Simulation summary

compound & symmetry & case & functional & remark & result \\
\hline
gaseous Hdmae & - & name: 2-dimethylaminoethanol & G0W0@ωB97X-D3(BJ)//ωB97X-D3(BJ) & - & ionisation energy of occupied level 7, counted from the highest, degenerate levels grouped 14.3 eV; ionisation energy of occupied level 8, counted from the highest, degenerate levels grouped 14.9 eV; ionisation energy of occupied level 9, counted from the highest, degenerate levels grouped 15.5 eV; ionisation energy of occupied level 10, counted from the highest, degenerate levels grouped 16.5 eV; ionisation energy of occupied level 11, counted from the highest, degenerate levels grouped 16.6 eV; ionisation energy of occupied level 12, counted from the highest, degenerate levels grouped 17.2 eV \\
YAl$_{3}$N$_{4}$ & No. 8 & platinum atom occupying an aluminum lattice site, an ordered alloy, on the 2a site with 4 N neighbours at a mean 1.95 Å & DD-RSH-CAM & a further charge may be stable & max. stable charge state q 3 e; lowest stable net charge -3 e \\
RhOCp adsorbed on Rh(100) & - & - & RPBE//rev-vdW-DF2 & the same calculation in rev-vdW-DF2 missed its lab check; a bond is so stretched that an adsorbate may be little more than its pieces & formation energy relative to Rh(s), CH$_{4}$(g), H$_{2}$O(g) and H$_{2}$(g) 6.82 eV \\
clean rutile GeO$_{2}$ (110) surface & - & ordered monolayer of the sulfonic acid C18H38O3S (R-SO3H → RSO3* + H*, R = octadecyl, H* on a surface anion), 2.8 molecules per nm², 1 per cell & rev-vdW-DF2 & sensitive to the slab's thickness & number of gauche defects in the chains 0 per cell; average number of bonds to the surface 2 per molecule; average distance from the adsorbate's O to the surface Ge atoms it is bonded to 2.02 Å \\
bare Ge(100), with buckled dimers (p(2×2)) & - & gain peak (mostly the C-H stretch of CH3 bonded to N; the higher in wavenumber of 2 such) in the infrared difference spectrum (after less before, reacting groups only, field normal to the surface, 20 cm-1 line width) of the step Hf(NMe2)4 → Hf(NMe2)3* + NMe2*, 1.3 nm² cell & r2SCAN+rVV10 & the product may have lower forms & harmonic vibrational wavenumber ν̃ 2910 1/cm \\
ScAl7N8 & Cm & Nb on Al's site, an ordered alloy, on the 2a site with 4 N neighbours at a mean 1.91 Å & DD-RSH-CAM & - & zero-phonon energy for hole capture at a centre of charge +1 3.27 eV; lattice reorganization energy λ (h⁺ capture, initial q = +1) 0.81 eV; mean phonon energy E$_{ph}$ for capture of a hole by the +1 charge state 91 meV; lower bound on the Huang–Rhys factor S for hole capture in charge state +1 8.9; classical energy barrier for hole capture by multiphonon emission at charge +1 1.88 eV; emission peak energy for radiative hole capture in charge state +1 2.46 eV \\
TiTaN$_{2}$ & No. 141 & interstitial fluorine atom, under 1 bar of F2, if no compound forms & RPBE on rescaled r2SCAN geometries & not checked against measurements; the real crystal is probably full of vacancies, unlike this ideal one & log₁₀ solubility of F (F/host atomic ratio) at 100 °C -29.6; log₁₀ solubility of F (F/host atomic ratio) at 400 °C -18.2; log₁₀ solubility of F (F/host atomic ratio) at 800 °C -12.8 \\
the gas-phase dissociation NbCl4(OSiMe3) → NbCl3(OSiMe3) + Cl & - & - & PBE0-D3(BJ)//ωB97X-D3(BJ) & not checked against measurements & bond dissociation energy (BDE) at 0 K 3.20 eV \\
reaction Ir(MeCp)(chd)* → Ir(chd)* + (MeCp)* on Ir(211) precovered with 5.5 H per nm² & - & 1.82 nm² cell, chd: 1,3-cyclohexadiene & optB88-vdW//rev-vdW-DF2 & the same calculation in rev-vdW-DF2 missed its lab check on clean surfaces' barriers; it binds differently on the clean surface & TS energy shift, covered minus clean surface, gas-referenced 0.69 eV \\
GaP (gallium phosphide) & - & hafnium atom occupying a gallium lattice site, charge 0, spin 1/2, about D2 symmetry, nucleus: Ga with 4 P at 2.35 to 2.36 Å, 3.9 Å from the atom with the most spin, mean of 4 alike, the higher in isotropic coupling's size of 2 such & r2SCAN on HSE06 geometries & the isotropic part lacks core polarization; in a test radical the isotropic part was over 25% off the all-electron value & isotropic hf interaction constant a of ⁶⁹Ga 72.3 MHz; axial hyperfine coupling constant b of ⁶⁹Ga (with A∥ = a + 2b) 1.29 MHz \\
cubic diamond (carbon) & - & substitutional nitrogen atom next to a substitutional sulfur atom, charge +2, spin 1/2, about C3v symmetry, nucleus: C with 1 N at 1.49 Å and 3 C at 1.52 to 1.56 Å, 1.49 Å from the atom with the most spin, mean of 3 alike & r2SCAN on HSE06 geometries & - & local spin population from Voronoi analysis -0.007 electrons \\
chlorine-passivated Si$_{0.5}$Ge$_{0.5}$(100)-2×1 surface (one Cl on each dimer atom) & - & N atom (in C8H24HfN4; bonded to 2 C and Hf, and to Si of the surface) of reacted Hf(NMe2)4 (turned into C8H24ClHfN4 (with Cl from the slab, on Si)), coverage 0.82 per nm² & HSE06 ΔSCF on r2SCAN+rVV10 geometries & its lab check passed, but had no case like this; one random arrangement of the alloy; other products may be lower & BE(N 1s) relative to E$_{vac}$ of the surface prior to adsorption (single-line experimental calibration) 404.54 eV \\